{"formula": "gaseous SiCl(OH)3", "case": "name: chlorotrihydroxysilane", "xc": "PBE0-D3(BJ)//ωB97X-D3(BJ)", "remark": "not checked against measurements", "vertical ionization potential [eV]": 11.42, "adiabatic IE [eV]": 10.79}
{"formula": "gaseous ZrH2", "case": "name: zirconium dihydride", "xc": "ωB97M-V//ωB97X-D3(BJ)", "remark": "not checked against measurements", "vertical ionization potential [eV]": 6.93, "adiabatic IE [eV]": 6.87, "vertical EA [eV]": 0.60, "EA_ad [eV]": 0.70, "vertical detachment energy of the anion [eV]": 0.74}
{"formula": "gaseous BMe2(OiPr)", "case": "name: isopropoxydimethylborane", "xc": "B2GP-PLYP-D3(BJ)//ωB97X-D3(BJ)", "remark": "not checked against measurements", "vertical ionization potential [eV]": 10.12, "adiabatic IE [eV]": 9.32}
{"formula": "gaseous WSF4", "case": "name: tetrafluorosulfidotungsten", "xc": "r2SCAN-D4//ωB97X-D3(BJ)", "remark": "not checked against measurements", "vertical ionization potential [eV]": 11.49, "adiabatic IE [eV]": 10.90, "vertical EA [eV]": 1.60, "EA_ad [eV]": 2.05, "vertical detachment energy of the anion [eV]": 2.52}